crystal  symmetry  theory  DOS at E$_{F}$ [per eV per atom]
La2Ni5Pt5  Pmmm  r2SCAN  0.66
InAuPtZr  F$\bar{4}$3m  r2SCAN  0.44
Co$_{5}$NbSc$_{2}$Si$_{2}$  P4/mbm  r2SCAN  0.34
Ru$_{2}$DySiC  Cmcm  r2SCAN  0.45
SnPt$_{6}$Fe  P4/mmm  r2SCAN  0.49
Ni5RhIn3Sn3  Pmm2  r2SCAN  0.52
Nb2Pt9Al  P4/mmm  r2SCAN  0.63
BaCaMg2Rh  P4/mmm  r2SCAN  0.57
SrCuCrSe3  Cmcm  r2SCAN  0.055
Pt$_{9}$PdTa$_{2}$  P4/mmm  r2SCAN  0.58
NpUCe$_{2}$N$_{4}$  P2/m  r2SCAN  0.79
SnIrZr$_{6}$  Pm$\bar{3}$  r2SCAN  1.23
Ce3Cr2N6  I4/mmm  r2SCAN  0.63
Ag$_{6}$LaSi$_{2}$  P4/mmm  r2SCAN  0.33
CsUZrTe5  Pmma  r2SCAN+rVV10  0.32
full-Heusler GaVRu$_{2}$  -  r2SCAN  0.13
Zn$_{4}$CuLa  P$\bar{6}$m2  r2SCAN  0.41
Pt$_{3}$Pd$_{3}$Rh$_{2}$  Pmmm  r2SCAN  1.32
AuZr$_{4}$N$_{2}$  Cmcm  r2SCAN  0.41
Hf2Ni4ZnIn  #164  r2SCAN  0.69
Pt$_{3}$RhB$_{2}$  Pm  r2SCAN  0.30
Pt$_{2}$Ni$_{3}$  I4/mmm  r2SCAN  1.07
In$_{2}$Cu$_{2}$Mg  P$\bar{3}$m1  r2SCAN  0.17
Zn$_{4}$Ni$_{2}$Y$_{3}$  C2/m  r2SCAN  0.75
OsYbB$_{4}$  Pbam  r2SCAN  0.38
Ga$_{2}$Au$_{3}$Pd$_{3}$  P$\bar{6}$2m  r2SCAN  0.47
Al$_{2}$Ga$_{5}$Ag  P1  r2SCAN  0.33
Zr4CoAl  P4/mcc  r2SCAN  1.10
ZnAu$_{5}$Ag$_{6}$  C2/m  r2SCAN  0.28
SnCuPd$_{2}$  Fm$\bar{3}$m  r2SCAN  0.36
Tm2OsB6  Pbam  r2SCAN  0.067
Rh$_{4}$CrTi$_{5}$  P4/mmm  r2SCAN  0.86